Calculated properties

Sn$_3$GeTe$_4$ in R3m; r²SCAN+rVV10; bulk over shear modulus: 1.58; longitudinal sound speed: 3.29 km/s; transverse sound speed: 1.93 km/s; mean sound speed: 2.14 km/s; Debye temperature: 202 K; minimum lattice thermal conductivity: 0.40 W/(m K)
vacancy-ordered double perovskite Rb$_2$PdBr$_6$; r²SCAN+rVV10; bulk over shear modulus: 1.96; longitudinal sound speed: 2.62 km/s; transverse sound speed: 1.45 km/s; mean sound speed: 1.61 km/s; Debye temperature: 154 K; minimum lattice thermal conductivity: 0.31 W/(m K)
FeIn$_2$Te$_3$Se in P1; r²SCAN+rVV10; bulk over shear modulus: 1.95; longitudinal sound speed: 3.02 km/s; transverse sound speed: 1.67 km/s; mean sound speed: 1.86 km/s; Debye temperature: 175 K; minimum lattice thermal conductivity: 0.35 W/(m K)
PtTl$_2$ intermetallic in I4/mcm; DFT-r2SCAN (remark: metallic, and in good metals electrons carry most of the heat); bulk over shear modulus: 3.35; longitudinal sound speed: 2.66 km/s; transverse sound speed: 1.23 km/s; mean sound speed: 1.38 km/s; Debye temperature: 146 K; minimum lattice thermal conductivity: 0.36 W/(m K)
TaFe$_4$Ir intermetallic in F$\bar{4}$3m; DFT-r2SCAN (remark: metallic, and in good metals electrons carry most of the heat); bulk over shear modulus: 2.22; longitudinal sound speed: 5.10 km/s; transverse sound speed: 2.70 km/s; mean sound speed: 3.02 km/s; Debye temperature: 384 K; minimum lattice thermal conductivity: 1.1 W/(m K)
iron rhodium selenide (FeRhSe$_2$) in P$\bar{4}$m2; r²SCAN+rVV10 (remark: metallic, and in good metals electrons carry most of the heat); bulk over shear modulus: 1.83; longitudinal sound speed: 3.33 km/s; transverse sound speed: 1.87 km/s; mean sound speed: 2.08 km/s; Debye temperature: 228 K; minimum lattice thermal conductivity: 0.53 W/(m K)
CoRu$_2$Al$_3$ intermetallic in P4/mmm; DFT-r2SCAN (remark: metallic, and in good metals electrons carry most of the heat); bulk over shear modulus: 1.70; longitudinal sound speed: 6.90 km/s; transverse sound speed: 3.96 km/s; mean sound speed: 4.40 km/s; Debye temperature: 561 K; minimum lattice thermal conductivity: 1.5 W/(m K)
Nb$_6$CP$_2$ in C2/m; DFT-r2SCAN (remark: metallic, and in good metals electrons carry most of the heat); bulk over shear modulus: 1.96; longitudinal sound speed: 6.89 km/s; transverse sound speed: 3.80 km/s; mean sound speed: 4.23 km/s; Debye temperature: 509 K; minimum lattice thermal conductivity: 1.3 W/(m K)
Sc3MgPd2 in P4/mmm; DFT-r2SCAN (remark: metallic, and in good metals electrons carry most of the heat); bulk over shear modulus: 2.18; longitudinal sound speed: 4.93 km/s; transverse sound speed: 2.63 km/s; mean sound speed: 2.94 km/s; Debye temperature: 325 K; minimum lattice thermal conductivity: 0.78 W/(m K)
zinc vanadium sulfide (ZnV$_4$S$_8$) in F$\bar{4}$3m; DFT-r2SCAN; bulk over shear modulus: 1.66; longitudinal sound speed: 6.08 km/s; transverse sound speed: 3.52 km/s; mean sound speed: 3.90 km/s; Debye temperature: 444 K; minimum lattice thermal conductivity: 1.1 W/(m K)
silver antimonide (AgSb) in Cmcm; r²SCAN+rVV10 (remark: metallic, and in good metals electrons carry most of the heat); bulk over shear modulus: 3.44; longitudinal sound speed: 3.44 km/s; transverse sound speed: 1.58 km/s; mean sound speed: 1.78 km/s; Debye temperature: 188 K; minimum lattice thermal conductivity: 0.46 W/(m K)
VMn6Al5 in Immm; DFT-r2SCAN (remark: metallic, and in good metals electrons carry most of the heat); bulk over shear modulus: 1.65; longitudinal sound speed: 5.69 km/s; transverse sound speed: 3.29 km/s; mean sound speed: 3.65 km/s; Debye temperature: 452 K; minimum lattice thermal conductivity: 1.2 W/(m K)
ThP$_4$O$_{12}$ in P$\bar{1}$; DFT-r2SCAN; bulk over shear modulus: 1.38; longitudinal sound speed: 4.95 km/s; transverse sound speed: 3.01 km/s; mean sound speed: 3.32 km/s; Debye temperature: 416 K; minimum lattice thermal conductivity: 1.1 W/(m K)
Eu$_2$IrGa$_3$ intermetallic in P6$_3$/mmc; DFT-r2SCAN (remark: metallic, and in good metals electrons carry most of the heat); bulk over shear modulus: 1.58; longitudinal sound speed: 3.85 km/s; transverse sound speed: 2.26 km/s; mean sound speed: 2.50 km/s; Debye temperature: 275 K; minimum lattice thermal conductivity: 0.64 W/(m K)
ZnFe(PO4)2 in P21/m; r²SCAN+U (remark: metallic, and in good metals electrons carry most of the heat); bulk over shear modulus: 1.48; longitudinal sound speed: 5.16 km/s; transverse sound speed: 3.07 km/s; mean sound speed: 3.40 km/s; Debye temperature: 450 K; minimum lattice thermal conductivity: 1.2 W/(m K)
stannite Cu2CdSiTe4 in I-42m; r²SCAN+rVV10; bulk over shear modulus: 2.39; longitudinal sound speed: 3.88 km/s; transverse sound speed: 2.01 km/s; mean sound speed: 2.25 km/s; Debye temperature: 222 K; minimum lattice thermal conductivity: 0.48 W/(m K)
lanthanum zinc oxide (La$_4$Zn$_3$O$_9$) in Pnma; DFT-r2SCAN; bulk over shear modulus: 2.14; longitudinal sound speed: 5.11 km/s; transverse sound speed: 2.74 km/s; mean sound speed: 3.06 km/s; Debye temperature: 379 K; minimum lattice thermal conductivity: 1.0 W/(m K)
SrB$_{12}$H$_{12}$ in P31c; DFT-r2SCAN; bulk over shear modulus: 1.78; longitudinal sound speed: 4.94 km/s; transverse sound speed: 2.80 km/s; mean sound speed: 3.12 km/s; Debye temperature: 434 K; minimum lattice thermal conductivity: 1.3 W/(m K)
MgCu4Ge2 in R-3m; DFT-r2SCAN (remark: metallic, and in good metals electrons carry most of the heat); bulk over shear modulus: 3.78; longitudinal sound speed: 4.25 km/s; transverse sound speed: 1.88 km/s; mean sound speed: 2.12 km/s; Debye temperature: 258 K; minimum lattice thermal conductivity: 0.74 W/(m K)
KCo2S2 in I4/mmm; DFT-r2SCAN (remark: metallic, and in good metals electrons carry most of the heat); bulk over shear modulus: 1.73; longitudinal sound speed: 4.84 km/s; transverse sound speed: 2.76 km/s; mean sound speed: 3.07 km/s; Debye temperature: 346 K; minimum lattice thermal conductivity: 0.83 W/(m K)
AlPSe$_4$ in P$\bar{4}$2c; r²SCAN+rVV10; bulk over shear modulus: 2.00; longitudinal sound speed: 2.93 km/s; transverse sound speed: 1.60 km/s; mean sound speed: 1.79 km/s; Debye temperature: 176 K; minimum lattice thermal conductivity: 0.37 W/(m K)
C$_{12}$H$_{14}$CuN$_4$O$_4$ in P2$_1$; r²SCAN+rVV10; bulk over shear modulus: 2.82; longitudinal sound speed: 3.62 km/s; transverse sound speed: 1.78 km/s; mean sound speed: 1.99 km/s; Debye temperature: 281 K; minimum lattice thermal conductivity: 0.89 W/(m K)
barium strontium zirconium selenide (BaSr$_3$Zr$_4$Se$_{12}$) in Pm; r²SCAN+rVV10; bulk over shear modulus: 1.78; longitudinal sound speed: 4.09 km/s; transverse sound speed: 2.32 km/s; mean sound speed: 2.58 km/s; Debye temperature: 259 K; minimum lattice thermal conductivity: 0.55 W/(m K)
PbGeS3 in P21/c; r²SCAN+rVV10; bulk over shear modulus: 1.53; longitudinal sound speed: 3.18 km/s; transverse sound speed: 1.88 km/s; mean sound speed: 2.08 km/s; Debye temperature: 212 K; minimum lattice thermal conductivity: 0.45 W/(m K)
Y6ZnGe2S14 in P3; DFT-r2SCAN; bulk over shear modulus: 2.19; longitudinal sound speed: 5.03 km/s; transverse sound speed: 2.68 km/s; mean sound speed: 3.00 km/s; Debye temperature: 323 K; minimum lattice thermal conductivity: 0.76 W/(m K)
Sc$_3$Pd$_2$CuAl$_3$ intermetallic in P$\bar{6}$2m; DFT-r2SCAN (remark: metallic, and in good metals electrons carry most of the heat); bulk over shear modulus: 2.20; longitudinal sound speed: 5.87 km/s; transverse sound speed: 3.12 km/s; mean sound speed: 3.49 km/s; Debye temperature: 403 K; minimum lattice thermal conductivity: 1.0 W/(m K)
scandium zirconium manganese silicide (ScZrMnSi$_2$) in C2/m; DFT-r2SCAN (remark: metallic, and in good metals electrons carry most of the heat); bulk over shear modulus: 1.34; longitudinal sound speed: 6.98 km/s; transverse sound speed: 4.27 km/s; mean sound speed: 4.72 km/s; Debye temperature: 548 K; minimum lattice thermal conductivity: 1.3 W/(m K)
SrScAu4Zn2 in R-3m; DFT-r2SCAN (remark: metallic, and in good metals electrons carry most of the heat); bulk over shear modulus: 3.06; longitudinal sound speed: 3.14 km/s; transverse sound speed: 1.50 km/s; mean sound speed: 1.68 km/s; Debye temperature: 183 K; minimum lattice thermal conductivity: 0.46 W/(m K)
ZrNbPd in P4/nmm; DFT-r2SCAN (remark: metallic, and in good metals electrons carry most of the heat); bulk over shear modulus: 2.87; longitudinal sound speed: 4.94 km/s; transverse sound speed: 2.41 km/s; mean sound speed: 2.71 km/s; Debye temperature: 305 K; minimum lattice thermal conductivity: 0.78 W/(m K)
Ni2SiAs in Pbca; DFT-r2SCAN (remark: metallic, and in good metals electrons carry most of the heat); bulk over shear modulus: 2.36; longitudinal sound speed: 5.94 km/s; transverse sound speed: 3.09 km/s; mean sound speed: 3.46 km/s; Debye temperature: 436 K; minimum lattice thermal conductivity: 1.2 W/(m K)
C$_{15}$H$_8$ClNO$_2$ in P$\bar{1}$; r²SCAN+rVV10; bulk over shear modulus: 2.19; longitudinal sound speed: 3.57 km/s; transverse sound speed: 1.90 km/s; mean sound speed: 2.13 km/s; Debye temperature: 294 K; minimum lattice thermal conductivity: 0.88 W/(m K)
I-Cu2WS4 in I-42m; r²SCAN+rVV10; bulk over shear modulus: 1.48; longitudinal sound speed: 3.50 km/s; transverse sound speed: 2.08 km/s; mean sound speed: 2.31 km/s; Debye temperature: 249 K; minimum lattice thermal conductivity: 0.56 W/(m K)